Formula	Space group	System	Theory	Remark	Formation energy [eV]
rhombohedral RbLi2YCl6	R-3	neutral vacancy on the Li sublattice (V_Li), 40-atom cell, from the pure elements	PET-OMat-S (machine-learned potential)	-	3.50
rhombohedral YInSe2	R3m	neutral vacancy on the Y sublattice (V_Y), 28-atom cell, from the pure elements	AM05	doubtful: it includes the strain energy of another functional's geometry	4.28
monoclinic Mg3Hf2TaN6	C2/m	neutral antisite Hf on the Mg sublattice (Hf_Mg) (site 1 of 2), 36-atom cell, from the pure elements	r2SCAN	-	-1.27
tetragonal WFePd6	P4/mmm	neutral vacancy on the Pd sublattice (V_Pd) (next to 4 Fe and 8 Pd), 32-atom cell, from the pure elements	PET-OMat-S (machine-learned potential)	-	1.92
trigonal Hf2TiV2S10	P-3m1	neutral vacancy on the S sublattice (v_S) (site 2 of 5), 45-atom cell, from the pure elements	r2SCAN+rVV10	-	2.22
Ag5InSn	P4/mmm	neutral Sn-on-Ag antisite (12-fold site), 28-atom cell, from the pure elements	PET-OMAD-S (machine-learned potential)	-	0.45
monoclinic Ba2GeO2Te2	P2_1/m	neutral vacancy on the Ge sublattice (V_Ge), 28-atom cell, from the pure elements	r2SCAN+rVV10	-	4.84
RbMg4Sb3	P4/mmm	neutral Cu interstitial, 32-atom cell, from the pure elements	PBEsol+D3(BJ)	-	1.18